Y<sub>2</sub>HfPt<sub>9</sub> (P4/mmm); r2SCAN meta-GGA; shortest Hf–Pt bond length: 2.80 Å; nearest-neighbour Pt–Pt distance: 2.80 Å; shortest Y–Pt bond length: 2.88 Å
V<sub>5</sub>SiB<sub>2</sub> T2 phase; r2SCAN meta-GGA; nearest-neighbour B–B distance: 1.88 Å; shortest V–B bond length: 2.22 Å; shortest V–Si bond length: 2.45 Å
GeP2S6 (R3); r²SCAN+rVV10; shortest P–S bond length: 2.03 Å; shortest Ge–S bond length: 2.45 Å
Y<sub>3</sub>PtAg<sub>2</sub>In<sub>3</sub> (P-62m); r2SCAN meta-GGA; shortest Pt–In bond length: 2.80 Å; shortest Ag–In bond length: 2.91 Å; shortest Y–Pt bond length: 3.06 Å